Within HSE06, Rb2TlLu2F9 (rubidium thallium lutetium fluoride) (space group P-3m1) is found to have a calculated smallest direct gap of 5.47 eV and a ρ of 6.01 g cm⁻³.
Within r2SCAN, HoCuS2 (holmium copper sulfide) (space group Pnma) is found to have a ρ of 5.97 g cm⁻³ and an energy above the lowest-energy combination of other phases of -11 meV atom⁻¹.
Within DD-r²SCANH with spin-orbit coupling, matlockite-type SrClF (space group P4/nmm) is found to have a calculated bandgap energy of 9.25 eV.
Within r²SCAN+U, FeUO4 (iron uranium oxide) (space group I41/amd) is found to have an incompressibility of 196 GPa.
Within r2SCAN, CsPuO4 (space group P4/mbm) is found to have a maximum magnetic moment on an individual atom of 0.97 Bohr magnetons, a magnetisation μ0M of 0.00 T and a magnetic energy difference ΔE = E_other − EFM (lowest-energy other order) of -11.9 meV per magnetic atom.
Within r2SCAN, Be2PtS3 (beryllium platinum sulfide) (space group P42/mmc) is found to have a ρ of 5.40 g cm⁻³, an energy above the lowest-energy combination of other phases of 34 meV atom⁻¹ and a cohesion energy of 4.65 eV/atom.
Within r2SCAN, Be4In3Al5S16 (beryllium indium aluminum sulfide) (space group Pm) is found to have an ε∞ of 6.16, a lowest zone-centre optical mode frequency of 69 1/cm and a wavenumber of the highest vibrational mode at the Brillouin zone center with TO–LO splitting of 647 1/cm.
the Sc-Mn-Al compound ScMnAl (space group Imma) was studied in r2SCAN, where its mean atomic volume equals 17.6 Å^3/atom.
Within r2SCAN, NbSi2N4 (space group R3m) is found to have a mean atomic volume of 11.0 Å^3/atom.
K2Ag4Se3 (potassium silver selenide) (space group C2/m) was studied in HSE06, where its calculated smallest direct gap equals 0.63 eV.
Within PBEsol+DMFT at 600 K, paramagnetic, Na2CrSe2 (space group Immm) (double counting: following, kelvin: 600) is found to have a paramagnetic bandgap Eg calculated with DMFT of 1.2 eV, a largest screened local moment along one axis from paramagnetic DMFT of 4.1 Bohr magnetons and a largest equal-time local moment along one axis in DMFT of 4.16 Bohr magnetons.
Within r2SCAN, Ba4Ti3SiO12 (space group R-3m) is found to have a mean atomic volume of 13.1 Å^3/atom.
Within r²SCAN+U, MnGeO3 perovskite is found to have a net spin moment of 0.00 μB/atom.
Within r2SCAN, Na2O (sodium oxide) (space group P-62m) is found to have a net spin moment of 0.00 μB/atom.
Within r2SCAN, Hf2Ti3Ni2Os3 (space group Pmma) is found to have a formation energy of -0.66 eV/atom.
Within r2SCAN, UFe2SiC (space group Cmcm) is found to have a mean atomic volume of 13.7 Å^3/atom.